At the PET-OMat-S (machine-learned potential) level, W₂SiP [P4mm, No. 99] shows a K0 of 230 GPa.